Simulation summary

| Crystal | Space group | Case | Functional | Ionisation energy [eV] |
|---|---|---|---|---|
| scheelite SrWO4 | I41/a | (001) surface | r2SCAN | 7.51 |
| y-Y2Si2O7 | - | (0 0 1) surface | r2SCAN | 7.52 |